Calculated properties

TiZnGa2 in P4/mmm, +1.5% uniaxial strain along [001] / PBEsol / density of states within about 0.2 eV of the Fermi energy: 0.308 states/eV per atom / mean magnitude of the group velocity on the Fermi surface: 6.337 10⁵ m/s
Sr2PtPd3As4 in Cm, -2.4% biaxial strain in the (001) plane / PBE / density of states within about 0.2 eV of the Fermi energy: 0.446 states/eV per atom / strain energy per atom: 11.59 meV per atom / average in-plane normal stress (+ tensile, − compressive): -3.745 GPa
lithium aluminide (LiAl) in Fd-3m, no. 227, in the LiGa lattice / PBEsol / density of states within about 0.2 eV of the Fermi energy: 0.171 states/eV per atom / mean magnitude of the group velocity on the Fermi surface: 5.242 10⁵ m/s
Cs2CuScBr6 in P4/mmm / WC / density of states within about 0.2 eV of the Fermi energy: 0.120 states/eV per atom